crystal  space group  functional  permittivity at 633 nm (ε1)  permittivity at 633 nm (ε2)
tetragonal BaPd2SnSb  P4/nmm  DFT (r2SCAN)  -5.8  11
hexagonal Hf3PtCu2Zn3  P-62m  DFT (r2SCAN)  9.8  27
rhombohedral SrMgPd4Sb2  R-3m  DFT (r2SCAN)  0.61  16
tetragonal Hf2Zn2In  P4/mbm  DFT (r2SCAN)  1.6  24
rhombohedral Rh3AuB  R-3m  DFT (r2SCAN)  -11  18
HfTiN2  P4/mmm  DFT (r2SCAN)  -11  2.7
hexagonal HfVB4  P6/mmm  DFT (r2SCAN)  -4.3  16
hexagonal Ir2Al5  P63/mmc  DFT (r2SCAN)  10  19